r2SCAN meta-GGA gives scandium hafnium oxide (Sc$_2$Hf$_5$O$_{13}$) in R3, rhombohedral a magnetic moment per atom of 0.00 μB/atom.
r2SCAN meta-GGA gives BeSiPON$_3$ in P2$_1$/m, monoclinic a formation enthalpy of -1.45 eV per atom.
r2SCAN+rVV10 gives yttrium cobalt tin antimonide (YCo$_4$Sn$_3$Sb$_9$) in Cm, monoclinic a formation enthalpy of -0.21 eV per atom.
r2SCAN+rVV10 gives cesium thallium bromide (CsTlBr$_3$) in Fm-3m, cubic a formation enthalpy of -1.28 eV per atom.